Formula & Method & Remark & Reaction enthalpy at 298 K [kJ/mol] \\
\hline
gas-phase reaction SeHF → Se + HF & ωB97M(2)//PBE0-D3(BJ) & not checked against measurements & 75.2 \\